DFT results

Boltzmann equation in r²SCAN predicts that SrGa2Sb2 in P2/m has a share of the lattice thermal conductivity that is tunnelling between modes at 300 K by the Boltzmann equation in r2SCAN of 6.29 %, a ratio of the best direction's lattice thermal conductivity to the worst's at 300 K by the Boltzmann equation in r2SCAN of 1.49, a lattice thermal conductivity in its worst direction at 300 K by the Boltzmann equation in r2SCAN of 3.00 W/(m K), a mean width of the phonons, as a share of their frequency, at 300 K by the Boltzmann equation in r2SCAN of 1.46 % and a mean lattice thermal conductivity at 300 K by the Boltzmann equation in r2SCAN of 3.82 W/(m K).

r²SCAN, of the electrons alone, at long wavelengths predicts that ZnGaPS in R3m has a birefringence of 0.061 and a refractive index of 2.694.

isotropic Eliashberg theory in r²SCAN predicts that Zr2O in P-3m1 has a superconducting temperature by isotropic Eliashberg theory in r2SCAN, with any correction for spin-orbit coupling of 0.2 K.

isotropic Eliashberg theory in r²SCAN predicts that TiGaAl2 in P4/mmm (spin-orbit: if heavy) has a superconducting temperature by isotropic Eliashberg theory in r2SCAN, with any correction for spin-orbit coupling of 0.6 K.

r²SCAN+rVV10 gives Pt2SnBi3 in R-3 a shear modulus of 28 GPa and a Young's modulus of 76 GPa.

PBEsol predicts that Nd3MnBi5 in P6_3/mcm (remark: 4f moments left out) has a largest atomic moment of 3.54 μB, a magnetisation of 0.16 T, a size of the spin polarisation at Fermi level of 32 % and a lead of parallel spins over the best other order of 16 meV per magnetic atom.

r2SCAN gives Ag2Au3Zn3 in Immm a net magnetic moment of 0.00 μB per atom.

r²SCAN+DMFT at 600 K with no U on the anions predicts that ScTi4N4 in I4/m (double counting: following, bands: r2scan, kelvin: 600, wavelength: 633) has a paramagnet's gap in DMFT's optics of 0.0 eV, a reflectance at 633 nm by DMFT of 63 %, an absorption coefficient at 633 nm by DMFT of 72.1 per μm, a weight of the conductivity under 0.5 eV by DMFT, as a share of the bands' of 96 %, a solar absorptance of a metal's flat surface by DMFT of 38 % and a daylight transmittance of a 10 nm film by DMFT of 33.7 %.

r2SCAN gives the Ba2LaSbO6 (10-14) surface in R-3 a surface energy of 1.02 J/m².

r2SCAN gives Gd2PdP2 in P6_3/mmc (remark: the magnetic order is undecided) a net magnetic moment of 2.84 μB per atom.

r2SCAN gives Mg3Zr3N in Fd-3m (remark: the magnetic order is undecided) a largest atomic moment of 0.11 μB, a magnetisation of 0.09 T and a size of the spin polarisation at Fermi level of 17 %.

r2SCAN predicts that Hf3AlN in Cmcm has a net magnetic moment of 0.00 μB per atom.